DFT results

BaMg₂Al₂ (space group I4/mmm); DFT-r2SCAN; cell volume per atom: 27.6 Å³ per atom
Ce5Mg8Ge8 (space group C2/m); DFT-r2SCAN; shortest Ge–Ge distance: 2.59 Å; nearest-neighbour Mg–Ge distance: 2.62 Å; nearest-neighbour Ce–Ge distance: 3.07 Å
Tl₂Fe(CO₃)₂ (space group C2/m); r2SCAN+U+rVV10; principal component of the electric field gradient at the thallium site: 9.12 ×10²¹ V/m²; EFG asymmetry (Tl): 0.02; principal component of the electric field gradient at the iron site: -17.1 ×10²¹ V/m²; EFG asymmetry (Fe): 0.88; principal component of the electric field gradient at the carbon site: 2.77 ×10²¹ V/m²; EFG asymmetry (C): 0.05
Ta₄Cr₂C₃P₃ (space group C2/c); DFT-r2SCAN; N(E_F) including spin-orbit coupling: 0.31 per eV per atom; cohesive energy with SOC: 6.46 eV atom⁻¹